According to DFT-PBEsol, NbMoSi4 in Cmmm has a N(E) within ~0.2 eV of EF of 0.291 states/eV per atom.
At the r2SCAN+rVV10 level, Ni3GeO4 in Cm shows a N(E) within ~0.2 eV of EF of 0.295 states/eV per atom, a near-EF spin polarization of -12.60 % and a maximum local spin moment of 1.636 Bohr magnetons.
At the DFT-PBE level, Fe6PtCo in P4/mmm shows a N(E) within ~0.2 eV of EF of 0.540 states/eV per atom, a near-EF spin polarization of -37.76 % and a maximum local spin moment of 2.823 Bohr magnetons.
At the PBE+rVV10L level, Ni3N in P6322 ((0001) biaxial strain, ε = +2%) shows a N(E) within ~0.2 eV of EF of 0.585 states/eV per atom, an elastic strain energy of 6.101 meV atom⁻¹ and a mean in-plane normal stress in the tension-positive convention of 4.931 GPa.